DFT results

zinc-blende ZnSe (space group F-43m), (110) surface, 6.0 Å film
functional: PET-OMAD-S (machine-learned potential)
specific surface energy: 0.43 J m⁻²
lab value: surface energy 0.6 J/m² ((110) face, fracture energy, fracture experiments)